DFT results

Formula & Symmetry & Theory & Result \\
\hline
Ag$_3$ReBr$_2$Cl$_6$ & C2/m & r2SCAN+rVV10 & Cl 3p orbital occupancy per atom 5.4; occupied Cl 3p band centre relative to E$_F$ -3.55 eV \\
CaAuBi & R3m & r2SCAN+rVV10 & Au 5d orbital occupancy per atom 9.7; occupied Au 5d band centre relative to E$_F$ -5.01 eV; Bi 6s orbital occupancy per atom 1.8; occupied Bi 6s band centre relative to E$_F$ -11.34 eV; Bi 6p orbital occupancy per atom 4.2; occupied Bi 6p band centre relative to E$_F$ -2.81 eV \\
Ba2PaAs3 & C2/m & r2SCAN+rVV10 & Ba 5p orbital occupancy per atom 6.0; centre of gravity of the occupied Ba 5p states with respect to the top of the valence band -12.71 eV; Pa 6d orbital occupancy per atom 2.9; Pa 5f orbital occupancy per atom 1.6; centre of gravity of the occupied Pa 5f states with respect to the top of the valence band -0.54 eV; As 4s orbital occupancy per atom 1.6 \\
Na$_2$Sn(C$_2$O$_4$)$_2$ & C2/c & DFT (r2SCAN) & Sn 5s orbital occupancy per atom 1.8; centre of gravity of the occupied Sn 5s states with respect to the top of the valence band -3.35 eV; Sn 5p orbital occupancy per atom 1.1; centre of gravity of the occupied Sn 5p states with respect to the top of the valence band -3.49 eV; C 2p orbital occupancy per atom 1.9; centre of gravity of the occupied C 2p states with respect to the top of the valence band -6.95 eV \\
La$_2$NiPt$_6$B & R$\bar{3}$m & DFT (r2SCAN) & La 5d orbital occupancy per atom 2.0; occupied La 5d band centre relative to E$_F$ -3.21 eV; La 4f orbital occupancy per atom 0.2; occupied La 4f band centre relative to E$_F$ -2.52 eV; Ni 3d orbital occupancy per atom 8.7; occupied Ni 3d band centre relative to E$_F$ -2.14 eV \\
TaCoRhGa & F-43m & DFT (r2SCAN) & Ga 4s orbital occupancy per atom 1.1; occupied Ga 4s band centre relative to E$_F$ -8.01 eV; Ga 4p orbital occupancy per atom 2.6; occupied Ga 4p band centre relative to E$_F$ -4.03 eV \\
NaTlPo & P4/nmm & r2SCAN+rVV10 & Tl 6s orbital occupancy per atom 1.9; centre of gravity of the occupied Tl 6s states with respect to the top of the valence band -5.10 eV; Tl 6p orbital occupancy per atom 1.2; centre of gravity of the occupied Tl 6p states with respect to the top of the valence band -2.23 eV; Po 6p orbital occupancy per atom 4.7; centre of gravity of the occupied Po 6p states with respect to the top of the valence band -1.36 eV \\
FeNbO$_4$ & Pnc2 & r2SCAN+U & Fe 3d orbital occupancy per atom 5.6; centre of gravity of the occupied Fe 3d states with respect to the top of the valence band -5.68 eV; Nb 4d orbital occupancy per atom 2.5; centre of gravity of the occupied Nb 4d states with respect to the top of the valence band -4.01 eV; O 2p orbital occupancy per atom 5.0; centre of gravity of the occupied O 2p states with respect to the top of the valence band -2.69 eV \\